Simulation summary

Calculations on Sn3P4 [P-43m] with r2SCAN yield an average volume per atom of 25.2 Å³/atom.

Calculations on monoclinic Al2 O7 Ti2 [C2/m, #12] with PBEsol yield an electron effective mass m* of 1.59 m₀.

Calculations on trigonal Mo4 Nb2 Ta3 [P-3m1, #164] with PBEsol (remark: without LO-TO splitting) yield a highest-frequency Γ mode without LO–TO splitting of 242 cm⁻¹.

With HSE06, we obtain for tetragonal Eu1 F1 Sb1 Zn1 [P4/nmm, #129] (+0.75% shear strain between [001] and [100]) a largest local spin magnetic moment μ_spin of 6.719 μB.

Calculations on K2AgAuSe2 [C2/m] with PBEsol (remark: without LO-TO splitting) yield a highest-frequency Γ mode without LO–TO splitting of 247 cm⁻¹.

Calculations on AgCu2Ru5 [Cm] with SOGGA yield a near-Fermi-level density of states (DOS, window half-width ≈ 0.2 eV) of 0.947 states/eV per atom.

With HSE06, we obtain for orthorhombic Ag1 Al4 Co1 Pt2 [Cmmm, #65] (remark: doubtful: it includes the strain energy of another functional's geometry) a formation energy of -0.61 eV/atom.

Calculations on tetragonal Li1 Na2 Sb1 Te4 [I-4, #82] with HSE06 (remark: doubtful) yield an electron effective mass m* of 0.62 m₀.